CH3NH2 adsorbed on Al/Cu-terminated θ-CuAl2(101) | rev-vdW-DF2 (remark: this method missed its lab check) | adsorption energy E_ads (negative = bound): -1.06 eV | energy of formation from CH4(g), NH3(g) and H2(g): -0.02 eV